ZnC6H2O4N2·2H2O [P-1] by r2SCAN+rVV10 -> 3d-projected electron count per Zn site in the occupied bands 10, centroid of the occupied Zn 3d PDOS (E_VBM = 0) -3.91 eV, 2p-projected electron count per C site in the occupied bands 2.3, centroid of the occupied C 2p PDOS (E_VBM = 0) -5.60 eV, 2p-projected electron count per O site in the occupied bands 4.8, centroid of the occupied O 2p PDOS (E_VBM = 0) -3.30 eV
AgInF4 [C2/c] by DFT-r2SCAN -> 2p-projected electron count per F site in the occupied bands 5.6, centroid of the occupied F 2p PDOS (E_VBM = 0) -4.16 eV
BiAgP2S6 [P-1] by r2SCAN+rVV10 -> 3p-projected electron count per S site in the occupied bands 4.5, centroid of the occupied S 3p PDOS (E_VBM = 0) -2.86 eV
MnCaP4O12 [C2/c] by r2SCAN+U -> 3d-projected electron count per Mn site in the occupied bands 5.1, centroid of the occupied Mn 3d PDOS (E_VBM = 0) -1.64 eV, 3p-projected electron count per P site in the occupied bands 1.1, centroid of the occupied P 3p PDOS (E_VBM = 0) -6.66 eV, 2p-projected electron count per O site in the occupied bands 5.0, centroid of the occupied O 2p PDOS (E_VBM = 0) -4.03 eV